{"formula": "isolated Mn⁰–Kr⁰ atom pair", "case": "most stable electronic state found, E = 0 for the dissociated atoms", "xc": "scalar-relativistic MP2", "remark": "not checked against measurements", "interaction energy ΔE_int at 2.6 Å [eV]": 0.699, "interaction energy ΔE_int at 2.8 Å [eV]": 0.427, "interaction energy ΔE_int at 3 Å [eV]": 0.254, "interaction energy ΔE_int at 3.25 Å [eV]": 0.123, "interaction energy ΔE_int at 3.5 Å [eV]": 0.050, "interaction energy ΔE_int at 3.75 Å [eV]": 0.012}
{"formula": "amorphous SiO₂ with 4.1 OH/nm²", "case": "reaction WF6 → WF5* + F* at a full inhibitor layer of acetic acid (bound by AcOH + OH* → C2H3O2* + H2O; 3.4 per nm²), simulation cell cross-section 1.45 nm²", "xc": "rev-vdW-DF2//r²SCAN+rVV10", "remark": "not checked against measurements; one patch of a glass that a learned potential made; the slab has a lower form", "ΔE_TS (vs. separated reactants) [eV]": 0.91, "activation energy from the adsorbed state [eV]": 1.23, "ΔE_TS = E_TS(with inhibitor) − E_TS(without inhibitor), best site on each surface [eV]": 0.37}
{"formula": "wurtzite AlN with 25% Mg and 12.5% Ta on the cation sublattice", "case": "film orientation (0001), biaxial strain +3%, one Al₃₀Mg₁₂Ta₆N₄₈ SQS, switching path: uniform, via layered hexagonal", "xc": "HSE06 on r²SCAN+rVV10 geometries", "remark": "not checked against measurements", "ΔE_sw (switching barrier) [meV per formula unit]": 55.1}
{"formula": "bare Mo(110) surface versus an amorphous Si₃N₄ surface with 4.3 NH₂ per nm² and 4.3 NH per nm²", "case": "initial uptake of Mo(C6H6)2 after the inhibitor acetic acid (100 Pa; a layer with a one-molecule gap in each cell wherever it stays), precursor pressure of 10 Pa", "xc": "transition-state theory on r²SCAN+rVV10 (no better than guessing on published processes)", "remark": "this method missed its lab check on sticking probabilities; first steps on ideal surfaces, not a film's selectivity; one patch of a glass that a learned potential made; the slab has a lower form; this approach missed its lab check on selectivity; uptake on Si3N4 is rough", "base-10 logarithm of the uptake rate on Mo(110) relative to Si₃N₄ at 150 °C": 3.9}
{"formula": "zinc-blende GeSi", "sg": "F-43m", "case": "Na on Si's site", "xc": "r²SCAN", "unpaired electron number in the q = 0 state": 1, "unpaired electron number in the q = -2 state": 1, "Na local moment for q = 0 (PAW sphere) [μ_B]": 0.01, "Na local moment for q = -2 (PAW sphere) [μ_B]": 0.01}
{"formula": "tBuNH2 adsorbed on hydroxylated anatase TiO2(001), with 4.7 terminal OH per nm²", "case": "adsorbed without dissociation, 0.78/nm²", "xc": "HSE06-D3//r²SCAN+rVV10", "remark": "not checked against measurements; the real surface's reconstruction is left out; at best metastable, as a reacted form is lower in r2SCAN+rVV10", "adsorption energy, negative when adsorption is favourable [eV]": -1.24}
{"formula": "Si-terminated CoSi₂(111) slab with one Sc atom substituted for Si in its uppermost atomic plane", "xc": "rev-vdW-DF2", "z(Sc) − z(top atoms of clean surface) [Å]": 0.43, "Sc displacement from the ideal lattice site [Å]": 0.43, "shortest Sc–Co distance [Å]": 2.50, "shortest Sc–Si distance [Å]": 2.86, "q_Bader(Sc) [e]": 1.33, "Δr_max (host atoms) [Å]": 0.05}
{"formula": "non-crystalline In–Ga–Zn oxide with [In]:[Ga]:[Zn] = 1:3:2", "case": "O atom (bonded to 1 In, 1 Ga and 2 Zn; 2.58 Å from the defect) at interstitial H (charge -1; as H on metal; nearest metals Zn at 1.8 Å, In at 1.9 Å, Ga at 2.7 Å, In at 3.2 Å and Ga at 3.2 Å)", "xc": "LAK on r²SCAN geometries", "remark": "such values missed their lab check; a learned potential made the glass; usually not the lowest form at this charge", "¹⁷O QCC (C_Q) [MHz]": 1.29}
{"formula": "gaseous WF3Cl", "case": "name: chlorotrifluorotungsten", "xc": "binary-encounter-Bethe (BEB) theory on Hartree-Fock orbitals with an ωB97M-V threshold", "remark": "not checked against measurements; Hartree-Fock's electronic state may differ from DFT's; a ground state's spin is unsure", "ionization rate constant K_iz for Maxwellian electrons at T_e = 2 eV [m³/s]": 1.5e-16, "ionization rate constant K_iz for Maxwellian electrons at T_e = 3 eV [m³/s]": 1.2e-15, "ionization rate constant K_iz for Maxwellian electrons at T_e = 5 eV [m³/s]": 8.6e-15, "ionization rate constant K_iz for Maxwellian electrons at T_e = 10 eV [m³/s]": 5.1e-14}
{"formula": "monoclinic hafnium dioxide", "case": "N dopant on an O site, Wyckoff position 4e, coordinated by 3 Hf and 1 O at an average distance of 2.19 Å", "xc": "HSE06", "remark": "a further charge may be stable; not checked against measurements", "lowest charge state that is stable [e]": -1}
{"formula": "gaseous BaI2⁻", "case": "doublet, anion of: barium diiodide", "xc": "ωB97X-D3(BJ)", "distance from central Ba to ligand I [Å]": 3.114, "angle I-Ba-I [degrees]": 120}
{"formula": "CH3CHNCH3 adsorbed on Ru(10-11)", "xc": "RPBE//rev-vdW-DF2", "remark": "the same calculation in rev-vdW-DF2 missed its lab check on binding energies", "G_ads (harmonic), 10 Pa, 200 °C [eV]": 0.56, "G_ads (harmonic), 10 Pa, 300 °C [eV]": 0.85, "G_ads (harmonic), 10 Pa, 400 °C [eV]": 1.14}